Calculated properties

compound  symmetry  case  method  remark  result
Al5P4As  I-4  +2.4% uniaxial strain along [001], other dimensions held  DFT (PBEsol)  -  E_strain 4.522 meV/atom; uniaxial stress σ (positive in tension) 2.922 GPa
tetragonal CuInGeSe4  I-4  under biaxial strain of +2% in the (001) plane  r2SCAN meta-GGA  -  E_strain 2.151 meV/atom; half-trace of the in-plane stress tensor (compression negative) 0.704 GPa
trigonal Zn2SeTe  P3m1  under biaxial strain of +1% in the (0001) plane  Stillinger-Weber (force field)  -  E_strain 2.337 meV/atom; half-trace of the in-plane stress tensor (compression negative) 1.398 GPa
ZrS2  -  ultrathin sheet, uniaxial strain of +1.5% parallel to the shortest primitive vector  DFT-LDA  -  E_strain 1.717 meV/atom; uniaxial stress (tension positive) 1.136 N/m
tetragonal AlNbRu6  P4/mmm  under biaxial strain of +3.6% in the (001) plane  PET-OMat-S (machine-learned potential)  -  E_strain 22.71 meV/atom; half-trace of the in-plane stress tensor (compression negative) 6.754 GPa
orthorhombic VTaGe4  Pmc21  uniaxially strained by +2% along [001], zero transverse strain  SevenNet-0 (machine-learned potential)  -  E_strain 4.146 meV/atom; uniaxial stress σ (positive in tension) 3.965 GPa
LiBaP  P-62m  +1.6% biaxial strain in the (0001) plane  PBE+D3(BJ)  -  E_strain 2.442 meV/atom; half-trace of the in-plane stress tensor (compression negative) 0.973 GPa
rhombohedral Li5NCl2  R-3m  -1.5% uniaxial strain parallel to [1-100]  optB88-vdW  -  E_strain 0.839 meV/atom; uniaxial stress σ (positive in tension) -1.285 GPa
Pb2ZrTiO6  Pmm2  -0.8% biaxial strain in the (001) plane  DFT (PBEsol)  -  E_strain 0.995 meV/atom; half-trace of the in-plane stress tensor (compression negative) -1.379 GPa
L10 NiZn  P4/mmm  under biaxial strain of -0.8% in the (001) plane  PET-OMAD-S (machine-learned potential)  -  E_strain 0.772 meV/atom; half-trace of the in-plane stress tensor (compression negative) -1.258 GPa
rhombohedral LiAgNb2O6  R3  under biaxial strain of +1.2% in the (0001) plane  DFT (PBE)  -  E_strain 2.827 meV/atom; half-trace of the in-plane stress tensor (compression negative) 3.157 GPa
trigonal In2CS  P3m1  under biaxial strain of +2% in the (0001) plane  PBEsol+D3(BJ)  -  E_strain 9.039 meV/atom; half-trace of the in-plane stress tensor (compression negative) 3.485 GPa
rhombohedral Hf2Ti3N5  R-3m  (0001) biaxial strain, ε∥ = +2%, ε⊥ = 0  PET-MAD-S 1.6 (machine-learned potential)  -  E_strain 13.52 meV/atom; half-trace of the in-plane stress tensor (compression negative) 9.909 GPa
cubic Cs4SnS4  P-43m  (001) biaxial strain, ε∥ = +3.6%, ε⊥ = 0  DFT (PBEsol)  -  E_strain 8.040 meV/atom; half-trace of the in-plane stress tensor (compression negative) 0.863 GPa
cubic SrTiO3  -  +2% uniaxial strain parallel to [110]  DFT (PBE)  -  E_strain 3.791 meV/atom; uniaxial stress σ (positive in tension) 5.200 GPa
InS  I4/mcm  +1.5% uniaxial strain along [001], other dimensions held  DFT (PBE)  -  E_strain 1.305 meV/atom; uniaxial stress σ (positive in tension) 1.208 GPa
orthorhombic GeSiO4  C2221  under biaxial strain of +2% in the (001) plane  MACE-MPA-0 (machine-learned potential)  -  E_strain 2.235 meV/atom; half-trace of the in-plane stress tensor (compression negative) 1.153 GPa
cubic Hf4CN3  Pm-3m  under biaxial strain of -0.5% in the (001) plane  PET-MAD-S 1.6 (machine-learned potential)  -  E_strain 1.185 meV/atom; half-trace of the in-plane stress tensor (compression negative) -3.245 GPa
monoclinic CdSn5O6  Cm  -0.75% uniaxial strain parallel to [100]  PBE+D3(BJ)  -  E_strain 0.296 meV/atom; uniaxial stress σ (positive in tension) -0.629 GPa
orthorhombic Ba3B2N4  P212121  under biaxial strain of +0.8% in the (001) plane  DFT (PBEsol)  -  E_strain 0.665 meV/atom; half-trace of the in-plane stress tensor (compression negative) 0.699 GPa
zinc-blende ZnS  F-43m  +1% biaxial strain in the (111) plane  DFT (PBE)  -  E_strain 1.578 meV/atom; half-trace of the in-plane stress tensor (compression negative) 1.412 GPa
rhombohedral Fe7O8  R-3m  -1.5% uniaxial strain parallel to [0001]  PET-OMat-S (machine-learned potential)  doubtful  E_strain 0.904 meV/atom; uniaxial stress σ (positive in tension) -1.881 GPa
monoclinic InGa3As4  Cm  under biaxial strain of +1.6% in the (100) plane  DFT (PBE)  -  E_strain 5.067 meV/atom; half-trace of the in-plane stress tensor (compression negative) 2.010 GPa
MnP-type NiSi  Pnma  +4.5% shear strain between [010] and [100]  PET-MAD-S 1.6 (machine-learned potential)  -  E_strain 9.511 meV/atom; shear stress τ 5.690 GPa
cubic MgZnIn4O8  F-43m  (001) biaxial strain, ε∥ = -3%, ε⊥ = 0  PET-OMat-S (machine-learned potential)  -  E_strain 22.95 meV/atom; half-trace of the in-plane stress tensor (compression negative) -9.983 GPa
Hf3NbN4  C2/m  +1.2% biaxial strain in the (010) plane  PET-OMat-S (machine-learned potential)  -  E_strain 4.708 meV/atom; half-trace of the in-plane stress tensor (compression negative) 5.391 GPa
rhombohedral AgAuCd2Bi2  R3m  under biaxial strain of +1% in the (0001) plane  SevenNet-l3i5 (machine-learned potential)  -  E_strain 0.507 meV/atom; half-trace of the in-plane stress tensor (compression negative) 0.308 GPa
LaLuGeI2  -  ultrathin sheet, in-plane εxx = εyy = +1.2%  PET-MAD-S 1.6+D3(BJ) (machine-learned potential)  -  E_strain 1.953 meV/atom; avg. in-plane σ2D (tension > 0) 0.802 N/m
zinc-blende InP  F-43m  -3% uniaxial strain along [110]  GFN1-xTB (tight binding)  -  E_strain 5.518 meV/atom; uniaxial stress σ (positive in tension) -2.225 GPa
SiGe  P3m1  +3.6% biaxial strain in the (0001) plane, other dimensions held  GFN1-xTB (tight binding)  -  E_strain 30.02 meV/atom; half-trace of the in-plane stress tensor (compression negative) 5.065 GPa
monoclinic Y2ScIn3N6  C2  +2.4% uniaxial strain parallel to [001]  PET-MAD-S 1.6 (machine-learned potential)  -  E_strain 6.014 meV/atom; uniaxial stress σ (positive in tension) 5.970 GPa
orthorhombic HgZn3S2Se2  Amm2  under biaxial strain of +1% in the (010) plane  Stillinger-Weber (force field)  -  E_strain 1.722 meV/atom; half-trace of the in-plane stress tensor (compression negative) 1.213 GPa